Formula & System & Functional & Remark & Harmonic wavenumber of the band's lowest mode [cm-1] & Harmonic wavenumber of the band's highest mode [cm-1] \\
\hline
α-cristobalite SiO2(101) with 4.9 single silanols per nm² & band of the O-H stretch of weakly hydrogen-bonded OH bonded to Si (2 modes per cell) at the reacting site after the step O-H* + Si(nPr)(OMe)3 → O-Si(nPr)(OMe)2* + MeOH, 1.6 nm² cell & r²SCAN+rVV10 & such values missed their lab check in r2SCAN+rVV10; the product may have lower forms & 3718 & 3736 \\
Si(100)-(2×1) with coadsorbed OH and H (one pair per dimer, all OH along one edge of the dimer row) & band of the bend of SiH bonded to three Si (4 modes per cell) at the reacting site after the step O-H* + MoO2Cl2 → O-MoO2Cl* + HCl, 1.2 nm² cell & r²SCAN+rVV10 & the product may have lower forms & 604 & 642 \\